Computed values

## CsLaCdTe$_{3}$ (Cmcm, #63), $\mathrm{V_{Cd}}^{×}$, 36-atom host supercell
HSE results
calculated widest gap near the Fermi level: 1.687 eV
calculated gap between filled and empty levels: 1.687 eV

## Ga$_{8}$AsSb$_{7}$ (P2, #3)
HSEsol results
calculated widest gap near the Fermi level: 0.689 eV
calculated gap between filled and empty levels: 0.689 eV

## chalcopyrite CuGaTe2 (I-42d), In substituting for Cu, 1 in 8
r²SCAN results
calculated widest gap near the Fermi level: 0.366 eV
calculated gap between filled and empty levels: 0.000 eV
experiment: undoped CuGaTe2 (chalcopyrite, I-42d): band gap = 1.18 eV

## MgZn$_{7}$S$_{5}$Se$_{3}$ (Cm, #8), $\mathrm{V_{Zn}}^{×}$ (site 1 of 7), 32-atom host supercell
GGA-PBEsol results
remark: doubtful
calculated widest gap near the Fermi level: 1.701 eV